Simulation summary

According to optB88-vdW, ordered Cs$_{0.5}$K$_{0.5}$F [P4/mmm] (remark: doubtful: it includes the strain energy of another functional's geometry) has a formation energy referenced to the Fm$\bar{3}$m phases of CsF and KF of 69.26 meV per atom.